{"formula": "InGaZnO4 (IGZO)", "sg": "P2/m, No. 10", "case": "Pt_Ga defect, Ga and Zn ordered in rows, charge +2, spin 1/2, about C1 symmetry, nucleus: Zn with 4 O at 1.94 to 2.10 Å, 3.51 Å from the atom with the most spin", "xc": "r2SCAN on HSE06 geometries", "⁶⁷Zn quadrupolar coupling constant CQ [MHz]": 27.9, "spin density integrated over the atom's Voronoi cell [electrons]": 0.014}